{"compound": "beta-silicon nitride", "system": "As incorporated on the Si sublattice, charge -1, As relaxed off the site, like an interstitial beside a vacancy, no free-carrier scattering, 1e20 defects/cm³", "method": "HSE06 (partly with r²SCAN force constants) + T-matrix and Boltzmann transport", "remark": "the same calculation in r2SCAN missed its lab check on dopants that give free carriers; the defect's scattering is probably a little low; this method makes the pure crystal's conductivity far too high", "mean phonon-defect scattering rate from the force-constant change alone (2 THz) [ns⁻¹]": 0.71, "mean phonon-defect scattering rate from the force-constant change alone (3 THz) [ns⁻¹]": 9.0, "mean phonon-defect scattering rate from the force-constant change alone (4 THz) [ns⁻¹]": 12, "mean phonon-defect scattering rate from the force-constant change alone (6 THz) [ns⁻¹]": 140, "mean phonon-defect scattering rate from the force-constant change alone (8 THz) [ns⁻¹]": 150, "mean phonon-defect scattering rate from the force-constant change alone (12 THz) [ns⁻¹]": 130}
{"compound": "zinc-blende BP", "space_group": "F-43m", "system": "Sb on P's site, neutral, 1e20 defects/cm³", "method": "HSE06 (partly with r²SCAN force constants) + T-matrix and Boltzmann transport", "remark": "the same calculation in r2SCAN missed its lab check", "mean phonon-defect scattering rate from the force-constant change alone (1.5 THz) [ns⁻¹]": 0.0032, "mean phonon-defect scattering rate from the force-constant change alone (2 THz) [ns⁻¹]": 0.010, "mean phonon-defect scattering rate from the force-constant change alone (3 THz) [ns⁻¹]": 0.057, "mean phonon-defect scattering rate from the force-constant change alone (4 THz) [ns⁻¹]": 0.24, "mean phonon-defect scattering rate from the force-constant change alone (6 THz) [ns⁻¹]": 3.5, "mean phonon-defect scattering rate from the force-constant change alone (8 THz) [ns⁻¹]": 22}
{"compound": "diamond (carbon)", "system": "Zn in an interstitial position, neutral, 1e20 defects/cm³", "method": "r²SCAN + T-matrix and Boltzmann transport", "remark": "this method missed its lab check", "mean phonon-defect scattering rate from the force-constant change alone (4 THz) [ns⁻¹]": 0.62, "mean phonon-defect scattering rate from the force-constant change alone (6 THz) [ns⁻¹]": 3.5, "mean phonon-defect scattering rate from the force-constant change alone (8 THz) [ns⁻¹]": 14, "mean phonon-defect scattering rate from the force-constant change alone (12 THz) [ns⁻¹]": 210, "mean phonon-defect scattering rate from the force-constant change alone (16 THz) [ns⁻¹]": 210, "mean phonon-defect scattering rate from the force-constant change alone (24 THz) [ns⁻¹]": 150}
{"compound": "boron nitride", "space_group": "F-43m", "system": "P incorporated on the B sublattice, charge +2, no free-carrier scattering, 1e20 defects/cm³", "method": "PBEsol (partly with r²SCAN force constants) + T-matrix and Boltzmann transport", "remark": "the same calculation in r2SCAN missed its lab check on dopants that give free carriers; the defect's scattering is probably a little low", "mean phonon-defect scattering rate from the force-constant change alone (3 THz) [ns⁻¹]": 0.012, "mean phonon-defect scattering rate from the force-constant change alone (4 THz) [ns⁻¹]": 0.042, "mean phonon-defect scattering rate from the force-constant change alone (6 THz) [ns⁻¹]": 0.25, "mean phonon-defect scattering rate from the force-constant change alone (8 THz) [ns⁻¹]": 0.80, "mean phonon-defect scattering rate from the force-constant change alone (12 THz) [ns⁻¹]": 3.6, "mean phonon-defect scattering rate from the force-constant change alone (16 THz) [ns⁻¹]": 16}
{"compound": "gallium nitride", "system": "Ir incorporated on the Ga sublattice, charge +2, no free-carrier scattering, 1e20 defects/cm³", "method": "HSE06 (partly with r²SCAN force constants) + T-matrix and Boltzmann transport", "remark": "the same calculation in r2SCAN missed its lab check on dopants that give free carriers; the defect's scattering is probably a little low; from a small supercell, whose images affect the defect strongly", "mean phonon-defect scattering rate from the force-constant change alone (1 THz) [ns⁻¹]": 0.031, "mean phonon-defect scattering rate from the force-constant change alone (1.5 THz) [ns⁻¹]": 0.18, "mean phonon-defect scattering rate from the force-constant change alone (2 THz) [ns⁻¹]": 0.71, "mean phonon-defect scattering rate from the force-constant change alone (3 THz) [ns⁻¹]": 8.8, "mean phonon-defect scattering rate from the force-constant change alone (4 THz) [ns⁻¹]": 66, "mean phonon-defect scattering rate from the force-constant change alone (6 THz) [ns⁻¹]": 50}
{"compound": "wurtzite ZnO", "space_group": "P63mc", "system": "S on O's site, neutral, 1e20 defects/cm³", "method": "HSE06 (partly with r²SCAN force constants) + T-matrix and Boltzmann transport", "remark": "the same calculation in r2SCAN missed its lab check", "mean phonon-defect scattering rate from the force-constant change alone (1.5 THz) [ns⁻¹]": 0.69, "mean phonon-defect scattering rate from the force-constant change alone (2 THz) [ns⁻¹]": 3.8, "mean phonon-defect scattering rate from the force-constant change alone (3 THz) [ns⁻¹]": 39, "mean phonon-defect scattering rate from the force-constant change alone (4 THz) [ns⁻¹]": 29}
{"compound": "beta-gallium(III) oxide", "system": "La incorporated on the Ga sublattice, octahedral Ga site, neutral, 1e20 defects/cm³", "method": "HSE06 (partly with r²SCAN force constants) + T-matrix and Boltzmann transport", "remark": "the same calculation in r2SCAN missed its lab check; the longest shear waves are probably too slow", "mean phonon-defect scattering rate from the force-constant change alone (1 THz) [ns⁻¹]": 0.82}
{"compound": "zinc-blende InP", "space_group": "F-43m", "system": "Be on In's site, charge -1, no free-carrier scattering, 1e20 defects/cm³", "method": "HSE06 (partly with r²SCAN force constants) + T-matrix and Boltzmann transport", "remark": "the same calculation in r2SCAN missed its lab check on dopants that give free carriers; the defect's scattering is probably a little low", "mean phonon-defect scattering rate from the force-constant change alone (0.5 THz) [ns⁻¹]": 0.0083, "mean phonon-defect scattering rate from the force-constant change alone (1 THz) [ns⁻¹]": 0.23, "mean phonon-defect scattering rate from the force-constant change alone (1.5 THz) [ns⁻¹]": 2.3, "mean phonon-defect scattering rate from the force-constant change alone (2 THz) [ns⁻¹]": 19, "mean phonon-defect scattering rate from the force-constant change alone (3 THz) [ns⁻¹]": 23}
{"compound": "zinc-blende GaP", "space_group": "F-43m", "system": "Sn on Ga's site, charge +1, no free-carrier scattering, 1e20 defects/cm³", "method": "PBEsol (partly with r²SCAN force constants) + T-matrix and Boltzmann transport", "remark": "the same calculation in r2SCAN missed its lab check on dopants that give free carriers; the defect's scattering is probably a little low", "mean phonon-defect scattering rate from the force-constant change alone (0.5 THz) [ns⁻¹]": 0.00061, "mean phonon-defect scattering rate from the force-constant change alone (1 THz) [ns⁻¹]": 0.013, "mean phonon-defect scattering rate from the force-constant change alone (1.5 THz) [ns⁻¹]": 0.089, "mean phonon-defect scattering rate from the force-constant change alone (2 THz) [ns⁻¹]": 0.47, "mean phonon-defect scattering rate from the force-constant change alone (3 THz) [ns⁻¹]": 11}
{"compound": "indium nitride", "system": "Sn incorporated on the In sublattice, charge +1, no free-carrier scattering, 1e20 defects/cm³", "method": "HSE06 (partly with r²SCAN force constants) + T-matrix and Boltzmann transport", "remark": "the same calculation in r2SCAN missed its lab check on dopants that give free carriers; the defect's scattering is probably a little low", "mean phonon-defect scattering rate from the force-constant change alone (0.5 THz) [ns⁻¹]": 0.0025, "mean phonon-defect scattering rate from the force-constant change alone (1 THz) [ns⁻¹]": 0.040, "mean phonon-defect scattering rate from the force-constant change alone (1.5 THz) [ns⁻¹]": 0.20, "mean phonon-defect scattering rate from the force-constant change alone (2 THz) [ns⁻¹]": 0.66, "mean phonon-defect scattering rate from the force-constant change alone (3 THz) [ns⁻¹]": 7.0, "mean phonon-defect scattering rate from the force-constant change alone (4 THz) [ns⁻¹]": 10}
{"compound": "3C-silicon carbide", "system": "Ta incorporated on the Si sublattice, charge +1, no free-carrier scattering, 1e20 defects/cm³", "method": "PBEsol (partly with r²SCAN force constants) + T-matrix and Boltzmann transport", "remark": "the same calculation in r2SCAN missed its lab check on dopants that give free carriers; the defect's scattering is probably a little low; from a small supercell, whose images affect the defect strongly", "mean phonon-defect scattering rate from the force-constant change alone (2 THz) [ns⁻¹]": 0.20, "mean phonon-defect scattering rate from the force-constant change alone (3 THz) [ns⁻¹]": 1.1, "mean phonon-defect scattering rate from the force-constant change alone (4 THz) [ns⁻¹]": 3.7, "mean phonon-defect scattering rate from the force-constant change alone (6 THz) [ns⁻¹]": 26, "mean phonon-defect scattering rate from the force-constant change alone (8 THz) [ns⁻¹]": 75, "mean phonon-defect scattering rate from the force-constant change alone (12 THz) [ns⁻¹]": 28}
{"compound": "silicon", "system": "Mo substitutional, neutral, 2 unpaired electrons, 1e20 defects/cm³", "method": "HSE06 (partly with r²SCAN force constants) + T-matrix and Boltzmann transport", "remark": "the same calculation in r2SCAN missed its lab check; leaves out scattering by the defect's spin or reorientation; from a small supercell, whose images affect the defect strongly", "mean phonon-defect scattering rate from the force-constant change alone (1 THz) [ns⁻¹]": 0.14, "mean phonon-defect scattering rate from the force-constant change alone (1.5 THz) [ns⁻¹]": 0.74, "mean phonon-defect scattering rate from the force-constant change alone (2 THz) [ns⁻¹]": 2.7, "mean phonon-defect scattering rate from the force-constant change alone (3 THz) [ns⁻¹]": 49, "mean phonon-defect scattering rate from the force-constant change alone (4 THz) [ns⁻¹]": 180, "mean phonon-defect scattering rate from the force-constant change alone (6 THz) [ns⁻¹]": 100}